GGA-PBE run on Au3AgIn (space group P3m1, trigonal) finished: unit-cell parameter a = 4.614 Å, lattice constant c = 5.736 Å, crystal density = 12.78 g cm⁻³, mean nearest-neighbor separation = 2.784 Å, shortest interatomic distance d_min = 2.761 Å
GGA-PBEsol run on CuAlTe2 (space group I-42d), (110) surface, 6.4 Å film finished: mean nearest-neighbor separation = 2.549 Å, film thickness t from the outermost nuclear positions = 4.884 Å, shortest interatomic distance d_min = 2.514 Å